[DFT-r2SCAN] Hf2S3Se, 2D slab: unit-cell parameter a = 3.681 Å, lattice parameter b = 6.369 Å, vertical height h between the lowest and highest atoms = 3.025 Å
[rSCAN] CsCl-type RuSi: DOS near EF (about ±0.4 eV) = 0.131 states/eV per atom
[PBE+D3(BJ)] PtSeTe [P3m1], point defect As_Se, substituted fraction x = 1/9: ΔE_sub = 0.12 eV
[DFT-PBE] MoSe2Te2W [P-6m2], point defect Te_W^{×}, 24-atom simulation cell, with respect to the elemental phases (remark: doubtful: it includes the strain energy of another functional's geometry): defect formation enthalpy ΔHf = 4.45 eV
[BLYP] BaOS2Ti [P4/mmm]: cell volume per atom = 20.6 Å^3/atom
[DFT-PBE] CoNi3O6 [R3]: ρ = 6.052 g/cc, mean NN distance = 1.913 Å, unit-cell parameter a = 4.874 Å, length of lattice vector c = 13.24 Å, average distance between Ni and its 6 nearest neighbours = 1.966 Å, average distance between Co and its 6 nearest neighbours = 1.906 Å
[DFT-PBEsol] Pt4Ru, (001)-oriented slab, ~14 Å thick ({110} of the parent cubic lattice), outermost Pt replaced by Ni: DOS near EF (about ±0.2 eV) = 1.327 states/eV per atom
[DFT-PBE] Na2NbO6Sb [R3], point defect Sb_Nb^{×}, 40-site supercell: calculated largest eigenvalue gap in the neighborhood of the Fermi level = 2.747 eV, calculated HOMO-LUMO energy gap ΔEHL = 2.747 eV